{"formula": "Li2ZnSeS", "sg": "P3m1", "xc": "r2SCAN meta-GGA", "atomic volume [Å³/atom]": 18}